Computed values

Compound; Space group; System; Theory; DOS near EF (about ±0.2 eV) [states/eV per atom]
Ti2SiGe; Pmn2_1; (100) face, 7.3 Å film; LDA; 0.723